Calculated properties

We ran r2SCAN0 on F(N) (next to 1 C) in copper(I) dicyanamide (Cmcm) (x_F = 4.17%) and found that its computed widest gap near the Fermi level is 4.306 eV and its computed gap between filled and empty levels is 4.306 eV.

We ran DFT (r2SCAN) on S(P) in AcZnPO (P4/nmm) (site fraction 1/8) and found that its computed widest gap near the Fermi level is 0.761 eV and its computed gap between filled and empty levels is 0.000 eV.

We ran hybrid DFT (HSE06) on Pt(Ag) in stannite-type AZTS (site fraction 1/8) and found that its computed widest gap near the Fermi level is 0.243 eV and its computed gap between filled and empty levels is 0.000 eV.

We ran mBJ on Se(Cl) in Rb₂LiLuCl₆ (Fm3̄m) (x_Se = 8.33%) (remark: doubtful: the cells may be in different spin or electronic states, so their differences needn't come from the stated change) and found that its computed widest gap near the Fermi level is 3.007 eV and its computed gap between filled and empty levels is 1.887 eV.

We ran r2SCAN+rVV10 on a neutral Zn-on-Cd antisite (site 2 of 2) in CdZnO2 (R3m) (32-atom cell) and found that its computed widest gap near the Fermi level is 0.267 eV and its computed gap between filled and empty levels is 0.267 eV.

We ran DFT (PBEsol) on F substituting for S (site 1 of 4) in Bi3InS6 (Cmc21) (1 in 24) and found that its computed widest gap near the Fermi level is 1.259 eV and its computed gap between filled and empty levels is 0.000 eV.

We ran r2SCAN+D3(BJ) on a neutral S vacancy (site 3 of 4) in MgCd5S6 (R3) (24-atom cell) and found that its computed widest gap near the Fermi level is 2.117 eV and its computed gap between filled and empty levels is 2.117 eV.

When Si(B) in MnB₂GeO₆ (R3̄) (site fraction 1/8) is calculated with hybrid DFT (HSE06) (remark: doubtful), the computed widest gap near the Fermi level is 1.942 eV.